Simulation summary

SnCdNa2S4 [I-42m, No. 121], (001) slab, 6.6 Å film by DFT-PBE → electron affinity 5.66 eV